## AlGaIn2O6 (R3)
DFT (PBEsol) results
cell volume per atom: 10.6 Å³ per atom

## CdMnSe2 (Cm)
DFT-LDA results
electron band mass: 0.15 m_0

## Cu2NF (P-4m2)
PBEsol+D3 results
DOS within ~0.2 eV of E_F: 0.334 states/eV per atom
average electron speed at the Fermi level: 3.463 10⁵ m/s

## fcc Ru
DFT (PBEsol) results
DOS within ~0.2 eV of E_F: 1.056 states/eV per atom
average electron speed at the Fermi level: 6.922 10⁵ m/s
polycrystalline shear modulus in the Voigt-Reuss-Hill approximation: 200.6 GPa
modulus of elasticity (Hill average): 502.4 GPa
c11: 514.9 GPa
c12: 248.8 GPa
expt.: Ru (P63/mmc): shear modulus 172 GPa; Ru (hcp, P63/mmc): Young's modulus 432 GPa

## BiSbTe3 (R-3m), R-3m site ordering, fraction of unlike pairs = 0%
PBE+D3(BJ) results
cell volume per atom: 32.5 Å³ per atom

## ZrCaC4 (P-1)
DFT (PBE) results
cell volume per atom: 13.1 Å³ per atom

## YLaCF (R3m)
DFT (PBEsol) results
electronic DOS g(E_F): 0.390 states/eV per atom
average electron speed at the Fermi level: 4.917 10⁵ m/s

## ZnCl2, isolated sheet
DFT (PBEsol) results
E_f: -1.16 eV per atom

## In2AlBi3 (P3m1), on the lattice of In2AlSb3
r2SCAN meta-GGA results
K_0: 57 GPa

## InAs, [111] axis strained uniaxially by +2%
r2SCAN meta-GGA results
computed band gap E_g: 0.00 eV
expt.: unstrained InAs (sphalerite, F-43m): band gap 0.36 eV (at Γ)

## WZrS4 (P2/m), P = 1 GPa
rev-vdW-DF2 results
unit-cell parameter a: 5.735 Å
lattice constant b: 3.381 Å
lattice constant c: 5.887 Å
ρ: 5.867 g/cm^3
average nearest-neighbor distance: 2.458 Å
minimum first-shell distance around Zr: 2.535 Å

## GeSn2N4 (Pm)
DFT (PBEsol) results
electron band mass: 0.14 m_0

## CuCdS2 (P-4m2)
PET-OMat-S (machine-learned potential) results
frequency of the lowest Γ-point optical mode (negative values denote imaginary frequencies): 70.27 cm-1

## IrPtGe2 (Pmc21), biaxially strained by -1.6% in the (001) plane
DFT (PBEsol) results
unit-cell parameter a: 3.616 Å
lattice constant b: 6.081 Å
lattice constant c: 5.618 Å
ρ: 14.32 g/cm^3
average nearest-neighbor distance: 2.461 Å
minimum first-shell distance around Ir: 2.456 Å

## Zn4SSe2Te (P3m1)
DFT (PBE) results
electron band mass: 0.09 m_0

## CoKO2 (Cmme), biaxially strained by +1% in the (001) plane
DFT-LDA results
unit-cell parameter a: 5.267 Å
lattice constant b: 5.269 Å
lattice constant c: 7.662 Å
ρ: 4.062 g/cm^3
average nearest-neighbor distance: 2.018 Å
minimum first-shell distance around O: 1.723 Å
expt.: unstrained CoKO2 (tetragonal, P4/nmm): density 3.65 g/cm³ (powder, directly measured, not X-ray density)

## VInCd2O6 (C2/m)
DFT (PBEsol) results
remark: without LO-TO splitting
top zone-centre optical mode: 730 cm-1

## Cs3CuF5 (P4/mbm), +3% uniaxial strain along [110]
PET-OMat-S (machine-learned potential) results
strain energy: 1.592 meV/atom
σ_uniaxial (tensile > 0): 0.697 GPa

## Ta3Al4C6 (R-3m), lattice fixed to that of Al4Hf3C6
DFT (PBEsol) results
computed band gap E_g: 0.00 eV

## ordered Zr0.25Ti0.75Si (Pm), biaxially strained by +1% in the (100) plane
PET-OMAD-S (machine-learned potential) results
cell volume per atom: 15.5 Å³ per atom

## GaSc4YN6 (P4mm), P = 3 GPa
HSE06 hybrid DFT results
computed direct band gap: 0.967 eV

## CoMnB8 (P2/m)
vdW-DF-cx results
DOS within ~0.2 eV of E_F: 0.412 states/eV per atom
spin polarisation of the electronic states near the Fermi level: -3.50 %
max. atomic spin moment m_s: 0.538 μ_B

## VMnTlF6 (P321)
PBE+U results
cell volume per atom: 15.2 Å³ per atom

## Si7C6Ge (R3m), at 2 GPa
rev-vdW-DF2 results
remark: doubtful
DOS within ~0.4 eV of E_F: 0.130 states/eV per atom